Calculations on RuHCl3 on Al-terminated RuAl(100) with rev-vdW-DF2 (remark: this method missed its lab check) yield a reaction energy of formation from solid ruthenium, gaseous HCl and gaseous H2 of -4.19 eV.

Calculations on CH2C(O)CHC(C)O adsorbed on Ru(10-11) with r2SCAN+rVV10//rev-vdW-DF2 (remark: the same calculation in rev-vdW-DF2 missed its lab check) yield a formation energy (gas-phase references: CH4, H2O, H2) of 4.73 eV.

Calculations on Ni(acac) adsorbed on Ni/Si-terminated NiSi(010) (axes b < a < c) (acac: acetylacetonate) with optB88-vdW//rev-vdW-DF2 (remark: the same calculation in rev-vdW-DF2 missed its lab check) yield a formation energy referenced to solid Ni and gas-phase CH4, H2O and H2 of 3.34 eV.

Calculations on CH2NH2 on tetragonal WSi2(112) with Si termination with RPBE//rev-vdW-DF2 (remark: the same calculation in rev-vdW-DF2 missed its lab check) yield a formation energy (gas-phase references: CH4, NH3, H2) of 0.97 eV.

With HISS, we obtain for interstitial fluorine in low-density amorphous InGaZnO4 (4.75 g/cm³) (site occupied as fluoride at defect charge -1, F shared by two In cations 2.16 and 2.24 Å away, electron chemical potential at the CBM, ½F2 reference state) (remark: a learned potential made the glass; not checked against measurements; one site in one model) an E_f (q = -1) of -3.90 eV.

Calculations on one N atom replacing one O atom in amorphous In-Ga oxide (In:Ga atomic ratio 1:2) (at an O site with original bond lengths of 1.81 and 1.86 Å (Ga–O) and 2.06 Å (In–O), E_F at the CBM, relative to ½N2 and ½O2) with r²SCAN (remark: a learned potential made the glass; not checked against measurements, and a related check on crystals missed; a single hole may be bound too weakly; one site in one model) yield an E_f (q = 0) of 4.60 eV.

With r2SCAN+rVV10//rev-vdW-DF2, we obtain for Si2_ads on iridium (211) (remark: the same calculation in rev-vdW-DF2 missed its lab check; some starts fell apart, so it may be short-lived) a formation energy relative to SiH4(g) and H2(g) of -3.85 eV.

With HSE06 (relaxed in HSE06), we obtain for a substitutional fluorine impurity (F_O) in amorphous In-Ga-Zn-O of composition In:Ga:Zn = 1:1:4 (site: O, original neighbors: Zn 1.91 Å, Zn 1.95 Å, Zn 1.96 Å, In 2.18 Å, Fermi level: CBM, reference states: ½F2 and ½O2) (remark: a learned potential made the glass; not checked against measurements; one site in one model; includes a lasting rearrangement of the glass) an E_f (q = -1) of 1.09 eV.

With r2SCAN+rVV10//rev-vdW-DF2, we obtain for single-atom B adsorbate on the Ni(111) facet (remark: the same calculation in rev-vdW-DF2 missed its lab check) a formation energy relative to BH3(g) and H2(g) of -0.49 eV.

With r2SCAN+rVV10//rev-vdW-DF2, we obtain for BO adsorbed on the Al/Sc-terminated Al3Sc(111) surface (remark: the same calculation in rev-vdW-DF2 missed its lab check) a formation energy (gas-phase references: BH3, H2O, H2) of -1.58 eV.

Calculations on CH3C(O)CHC(CH2)O on I/Rh(111) at an I precoverage of 2.5 atoms/nm² (1.57 nm² of surface per periodic cell) with r2SCAN+rVV10//rev-vdW-DF2 (remark: the same calculation in rev-vdW-DF2 missed its lab check on clean surfaces; the slab's lower magnetic state isn't used) yield a formation energy (gas-phase references: CH4, H2O, H2) of 4.68 eV.

Calculations on a neutral Si vacancy in MoSi2 in I4/mmm with r²SCAN (remark: not checked against measurements; may not be converged with the cell's size) yield a formation energy referenced to bulk Si of 2.41 eV.

With optB88-vdW//rev-vdW-DF2, we obtain for Mo(CH3C(O)CC(CH3)O)(ads) on Mo(110) (remark: the same calculation in rev-vdW-DF2 missed its lab check) a formation energy referenced to solid Mo and gas-phase CH4, H2O and H2 of 3.62 eV.

Calculations on cyclo[CH(SiH2)CHCHCHCH] adsorbed on Sc/Si-terminated ScSi(010) (axes c < a < b) with RPBE//rev-vdW-DF2 (remark: the same calculation in rev-vdW-DF2 missed its lab check; the program warned about an electronic state) yield a formation energy (gas-phase references: SiH4, CH4, H2) of 5.89 eV.

With r2SCAN+rVV10//rev-vdW-DF2, we obtain for Mo((CH3)3CN)N adsorbed on Mo/N-terminated β-Mo2N(001) (remark: the same calculation in rev-vdW-DF2 missed its lab check; the program warned about an electronic state) a formation energy referenced to solid Mo and gas-phase CH4, NH3 and H2 of 2.60 eV.

Calculations on Rh(CH3C(O)CC(CH3)O)(CO)2 adsorbed on a (110)-oriented RhAl substrate with a mixed Al/Rh terminating layer with RPBE//rev-vdW-DF2 (remark: the same calculation in rev-vdW-DF2 missed its lab check) yield a formation energy referenced to solid Rh and gas-phase CH4, H2O and H2 of 9.74 eV.

With DD-PBE0, we obtain for N on O's site in amorphous In-Zn oxide (In:Zn = 1:1) (at an O site originally bonded to Zn at 1.93 Å, In at 2.11 Å, In at 2.13 Å, In at 2.62 Å, Fermi level at the conduction band minimum, against ½N2 and ½O2) (remark: a learned potential made the glass; not checked against measurements, and a related check on crystals missed; a single hole may be bound too weakly; one site in one model) an E_f (q = 0) of 4.64 eV.

With r²SCAN, we obtain for interstitial O near the interface of SiO2 on Si(001) under 1.5% biaxial compression (6.0 Å into the amorphous SiO2 from interface 1, bonded to 2 Si at charge 0, bonded to 2 Si at charge -2, Fermi level at the VBM of Si, against O2 molecules) (remark: one site in one model; the defect moves or rebonds away from this site; not checked against measurements) an E_f (q = 0) of 1.13 eV.

With optB88-vdW//rev-vdW-DF2, we obtain for cyclic surface species [C(CH2CH3)CH2CH2CH2CH2] on the Si termination of NiSi2(111) (remark: the same calculation in rev-vdW-DF2 missed its lab check) a formation energy relative to CH4(g) and H2(g) of 4.06 eV.

Calculations on an O vacancy near the interface of Si4O5N2 on Si(001) (2.8 Å into the amorphous Si4O5N2 from interface 1, at a site bonded to 2 Si, Fermi level at the VBM of Si, against O2 molecules) with HSE06 (remark: one site in one model; includes a wider rearrangement of the stack; not converged with the cell's size; not checked against measurements) yield an E_f (q = 0) of 5.75 eV.

Calculations on interstitial O in amorphous In-Ga oxide (In:Ga = 1:5) (at a site where it rests at charge 0 as a peroxide ion, with O bonded to Ga at 1.88 Å, In at 2.13 Å, and O bonded to Ga at 1.96 Å, Ga at 1.98 Å, Fermi level at the conduction band minimum, against ½O2) with r²SCAN (remark: a learned potential made the glass; not checked against measurements, and a related check on crystals missed; a single hole may be bound too weakly; one site in one model) yield an E_f (q = -1) of -0.31 eV.

Calculations on SiHCH2CHCH2 on Ni-terminated δ-Ni2Si(100), axes b < a < c with r2SCAN+rVV10//rev-vdW-DF2 (remark: the same calculation in rev-vdW-DF2 missed its lab check) yield a formation energy (gas-phase references: CH4, SiH4, H2) of 1.10 eV.

Calculations on HCO adsorbed on Co/Si-terminated CoSi2(110) with rev-vdW-DF2 (remark: this method missed its lab check) yield a formation energy (gas-phase references: CH4, H2O, H2) of 1.26 eV.

With optB88-vdW//rev-vdW-DF2, we obtain for CH3NCH* on Si-terminated TiSi(210) (cell axes b < c < a) (remark: the same calculation in rev-vdW-DF2 missed its lab check) a formation energy (gas-phase references: CH4, NH3, H2) of 1.82 eV.

With r2SCAN+rVV10//rev-vdW-DF2, we obtain for CH3CNC(CH2)CH2 adsorbed on θ-CuAl2(001) with Al termination (remark: the same calculation in rev-vdW-DF2 missed its lab check) a formation energy (gas-phase references: CH4, NH3, H2) of 4.97 eV.

With RPBE//rev-vdW-DF2, we obtain for Al(CH2CHCH2)(N(CH3)2) adsorbed at the Al/Co-terminated (110) face of CoAl (remark: the same calculation in rev-vdW-DF2 missed its lab check) a formation energy referenced to solid Al and gas-phase CH4, NH3 and H2 of 4.56 eV.

Calculations on C2 on Al-terminated Al3Ti(110) with rev-vdW-DF2 (remark: this method missed its lab check) yield a formation energy relative to CH4(g) and H2(g) of 3.57 eV.

Calculations on CH3NCH adsorbed on the Hf/N-terminated HfN(100) surface with rev-vdW-DF2 (remark: this method missed its lab check; the program warned about an electronic state) yield a formation energy (gas-phase references: CH4, NH3, H2) of 1.65 eV.

With r2SCAN+rVV10//rev-vdW-DF2, we obtain for atomic O adsorbed on Si-terminated C54-TiSi2(111) (remark: the same calculation in rev-vdW-DF2 missed its lab check) a formation energy relative to H2O(g) and H2(g) of -1.12 eV.

With optB88-vdW//rev-vdW-DF2, we obtain for CH3CH2CH adsorbed on Si-terminated ZrSi2(021) (axes c < a < b) (remark: the same calculation in rev-vdW-DF2 missed its lab check) a formation energy relative to CH4(g) and H2(g) of 1.66 eV.

With HSE06, we obtain for H interstitial near the o-Hf0.5Zr0.5O2(100)/a-SiO2 interface (2.7 Å into the amorphous SiO2 from interface 2, bonded to 1 O at charge +1, bonded to 1 Si + 1 Zr at charge -1, Fermi level at the VBM of orthorhombic Hf0.5Zr0.5O2, against H2 molecules) (remark: one site in one model; not checked against measurements) an E_f (q = +1) of -4.27 eV and an E_f (q = 0) of 2.27 eV.

With HISS, we obtain for a substitutional fluorine impurity (F_O) in amorphous In-Ga-Zn-O of composition In:Ga:Zn = 2:3:1 (O site originally coordinated by Ga (1.87 Å) and two In (2.12, 2.14 Å), E_F at the CBM, referenced to ½F2 and ½O2) (remark: a learned potential made the glass; not checked against measurements; one site in one model; includes a lasting rearrangement of the glass) an E_f (q = -1) of -0.78 eV.